Computed values

Calculations on Hf(NMe2)4 adsorbed on graphite(0001) (undissociated, 0.77 molecules/nm²) with r2SCAN+rVV10 yield a shortest non-bonded adsorbate H to surface C distance of 2.79 Å and a largest change in hafnium-nitrogen bond length on adsorption of 0.017 Å.